Simulation summary

With DFT-r2SCAN, we obtain for Ni6Rh2Zn (C2/m, monoclinic) a site moments (Rh) of 0.71 μB and a site moments (Zn) of -0.03 μB. With r2SCAN+U+rVV10, we obtain for Br4I3SV3 (Cm, monoclinic) a site moments (S) of -0.08 μB.